Within r²SCAN, interstitial carbon at the asymmetric 48.9° Σ51 boundary (1 4̄ 0)/(1̄0 2̄ 7) in body-centred cubic molybdenum (position 2 in the MLIP stability order of 123 sites (most stable = 1), coverage of 0.81 solute atoms per nm²) (remark: not checked against measurements) is found to have a segregation energy from its most stable site in bulk Mo (negative if bound) of -2.22 eV.